Simulation summary

NiSi2 (Fm-3m), randomly distributed Cu_Si substitutional defects, 12.1 per 100 lattice sites, or 18% of the Si sites; PBEsol; typical Cu–Cu NN distance: 2.75 angstrom; typical dNN(Cu→Ni): 2.39 angstrom; typical dNN(Cu→Si): 2.55 angstrom; typical Ni–Ni NN distance: 3.64 angstrom; typical dNN(Ni→Si): 2.26 angstrom; typical Si–Si NN distance: 2.66 angstrom
NiSi (Pnma), randomly distributed Cu_Ni substitutional defects, 12.0 per 100 lattice sites, or 24% of the Ni sites; PBEsol (remark: a cell changed shape, which a film might not allow); typical Cu–Cu NN distance: 2.66 angstrom; typical dNN(Cu→Ni): 2.63 angstrom; typical dNN(Cu→Si): 2.33 angstrom; typical Ni–Ni NN distance: 2.65 angstrom; typical dNN(Ni→Si): 2.27 angstrom; typical Si–Si NN distance: 2.63 angstrom